Computed values

At the r²SCAN+rVV10 level, the band of the Ge-O stretch of OH bonded to Ge (mixed with the torsion of OH bonded to Ge; one mode per cell) at the reacting site after the step Ge-O-H* + HfCl4 → Ge-O-HfCl3* + HCl (earlier: GeCl4 binds at O-H and loses Cl as HCl, then H2O replaces the grafted group's Cl with OH, releasing HCl (three times)) on SiO2(101) (α-cristobalite, 4.9 single silanols/nm²) (in-plane cell area of 1.6 nm²) (remark: the product may have lower forms) shows a ⟨d⟩ of the stretching bonds of 1.737 Å and a Cartesian IFC between the bonded atoms in the bond direction of 25.8 eV/Å².